{"compound": "rock-salt zirconium nitride", "space_group": "Fm-3m", "system": "(001) facet, 13.8 Å slab", "method": "PBE", "N(E) within ~0.2 eV of EF [states/eV per atom]": 0.310}
{"compound": "Hf3Nb3Al2C4", "space_group": "P-3m1", "system": "N substituting for C (next to 6 Nb), 1 in 12", "method": "WC", "N(E) within ~0.4 eV of EF [states/eV per atom]": 0.324}
{"compound": "Ti2AuCuSi4", "space_group": "P-4m2", "system": "Ta substituting for Ti, 1 in 8", "method": "PBE+rVV10L", "remark": "doubtful: it includes the strain energy of another functional's geometry", "substitution energy E_sub [eV]": 0.3}
{"compound": "GeSi5N8", "space_group": "Pm", "method": "PBE", "calculated largest gap near EF [eV]": 3.929, "calculated energy separation between the highest filled and lowest empty states [eV]": 3.929}